First-principles data

crystal	symmetry	case	theory	remark	result	measured
GaCu₂CoSc₄	R3̄m	biaxial ε_∥ = +1.2%, (101̄0) plane	SG4	-	density of states within about 0.2 eV of the Fermi level 0.643 states/eV per atom	-
Mn₂WGe	P4/mmm	biaxial ε_∥ = +1.5%, (001) plane	HSE06	-	theoretical band gap 0.0 eV	-
YIn5AlN7	R3m	-	HSE06	-	theoretical smallest direct gap 1.718 eV	-
CdMg₂I₆	C2/m	at 4 GPa	HSE06+D3	-	theoretical band gap 3.1 eV	-
PtCoY₂	P4/mmm	-	GGA-PBEsol	-	density of states within about 0.2 eV of the Fermi level 0.571 states/eV per atom; mean Fermi velocity 4.999 10⁵ m/s; spin polarisation near the Fermi level -6.09 %; shear modulus (Hill average) 41.90 GPa; Young's modulus (Hill average) 111.1 GPa; elastic constant C11 164.5 GPa	-
SrAg2SiO3Se	P1	-	LDA	-	hole mass (harmonic mean over directions) 0.647 m_e	-
ScLuC₃N₆	R3	-	HSE06	-	volume 15 Å³ per atom	-
BiLiO₃	R3c	-	GW (G0W0 from PBE)	-	theoretical band gap 1.6 eV	BiLiO3 (Pccn): optical gap = 1.63 eV (diffuse reflectance)
CrFePt6	P4/mmm	-	LDA	-	energy of formation -0.1 eV per atom	-
Y₄Eu₄Ba	I4/mmm	-	HSE06	-	energy of formation 0.2 eV per atom	-
SnCuPd₂	Fm3̄m	-	HSE12s	-	theoretical band gap 0.0 eV	-
Al₂CoIr	P4/mmm	biaxial ε_∥ = +1%, (001) plane	SCAN	-	net moment 0.1 μB per atom	-
CdLuCsSe₃	Cmcm	-	optB88-vdW	-	hole mass (harmonic mean over directions) 0.454 m_e	-
Al₂SSe₂	Cc	under uniaxial strain of +0.5% in the [001] direction	MACE-MPA-0 (machine-learned potential)	-	volume 25 Å³ per atom	-
Nb₆WTa₅	Immm	-	r2SCAN+rVV10	-	density of states within about 0.4 eV of the Fermi level 1.230 states/eV per atom	-
IrNaCs₂Cl₆	Fm3̄m	-	r²SCAN	-	theoretical band gap 1.9 eV	-
Zn2SbTi3O8	R-3m	-	GAM	-	density of states within about 0.4 eV of the Fermi level 0.383 states/eV per atom	-
LaKTe₄	P4/nbm	-	r²SCAN	-	bulk modulus 26 GPa	-
TiSiC₂	P6₃mc	cell parameters taken from HfSiC₂	GGA-PBEsol	doubtful	static permittivity 21	-
TaMnNi5Rh	Pmmm	-0.8% uniaxial strain along [010]	MS1	-	density of states within about 0.2 eV of the Fermi level 0.593 states/eV per atom; spin polarisation near the Fermi level -38.51 %; largest spin moment on one atom 3.790 μB; energy relative to the unstrained cell 0.680 meV/atom; uniaxial stress, positive in tension -2.357 GPa	-
HP1-SiS₂	-	under uniaxial strain of -2.4% in the [001] direction	vdW-DF-C09	-	mean electron mass 0.52 electron masses	-
Pt₃SnZrSe₁₀	P3m1	-	MS-PBEl	-	density of states within about 0.4 eV of the Fermi level 0.136 states/eV per atom	-
BiSn₂SbSe₅	Cmc2₁	-	r2SCAN0	-	theoretical smallest direct gap 1.326 eV	-
NiRb₂Cl₅	I4mm	-	LDA	-	largest spin moment on one atom 0.600 μB; hole mass (harmonic mean over directions) 1.853 m_e	-
InSnAu₂Co	P3m1	opposite spins on successive (101̄0) layers	GGA-PBEsol	-	volume 19 Å³ per atom	-
In₂AgBr₇	R3̄m	-	LAK	-	density of states within about 0.2 eV of the Fermi level 0.304 states/eV per atom	-
Ga₂Pd₅Sr	Immm	biaxial ε_∥ = +2.4%, (100) plane	GGA-PBEsol	-	density of states within about 0.2 eV of the Fermi level 0.314 states/eV per atom; energy relative to the unstrained cell 10.68 meV/atom; mean in-plane stress, positive in tension 3.829 GPa	-
V₄Hf₃N₇	C2/m	-	MACE-MPA-0 (machine-learned potential)	-	lowest optical phonon at the zone centre (negative if imaginary) 72.27 cm⁻¹	-
C4H5N3O5	P-1	+1.5% biaxial strain in the (001) plane	HSE06+D3	-	theoretical band gap 3.8 eV	-
HfZr3Ti3Ga	P3m1	-	OFR2	doubtful: it includes the strain energy of another functional's geometry	energy of formation -0.1 eV per atom	-
Pb3Sn2CdTe6	C2/m	at 1.5 GPa	HSE06	-	theoretical band gap 0.3 eV	-
Ni₃Ir₄Fe₂	C2/m	-	LDA	not the ground state	density of states within about 0.2 eV of the Fermi level 1.272 states/eV per atom; spin polarisation near the Fermi level 2.74 %; largest spin moment on one atom 1.858 μB	-